DFT results

DFT (r2SCAN) run on orthorhombic praseodymium gallate finished: formation energy from the elements = -2.90 eV/atom
DFT (r2SCAN) run on (210)-oriented Y₃InN surface (space group Pm3̄m) finished: vacuum work function = 3.23 eV
DFT (r2SCAN) run on Th₂Hg (space group I4/mcm) finished: bulk modulus B0 = 74 GPa
DFT (r2SCAN) run on NdZnIn (space group P6₃/mmc) finished: atomic volume = 24.5 A^3/atom
DFT (r2SCAN) run on Ti4VGe3 (space group I4/mcm) finished: net spin moment = 0.00 μB per atom
PBE0 run on Ba₃La₈EuF₃₂ (space group P1) finished: atomic volume = 14.7 A^3/atom
DFT (r2SCAN) run on La₁₅Ni₂₀P₂₀O₁₀N (space group I4/m), spin polarisation off finished: formation energy from the elements = -1.69 eV/atom
r2SCAN+U run on geikielite (MgTiO3) (space group R-3) finished: modulus of elasticity in shear = 96 GPa, Young modulus = 243 GPa
DFT (r2SCAN) run on barium digermanate (BaGe₂O₅) (space group Cmce) finished: shallow-donor binding energy in the hydrogenic effective-mass approximation = 33.4 meV, donor Bohr radius = 16.0 Å, effective static dielectric constant seen by a point charge = 13.4
DFT (r2SCAN) run on Co₆Zn₂CN (space group P4/mmm) (remark: the magnetic order is undecided) finished: net spin moment = 0.65 μB per atom
r2SCAN+rVV10 run on (010)-oriented Ca₃CdO₄ surface (space group Cmmm) (remark: from the mean of two faces 0.5 eV apart) finished: depth of the conduction band minimum below the vacuum level in semilocal DFT = 1.17 eV, ionization energy (IE) calculated with a semilocal XC functional = 4.63 eV
G0W0 from r2SCAN run on LaZrTa₃O₁₁ (space group C2) finished: calculated G0W0 band gap = 5.40 eV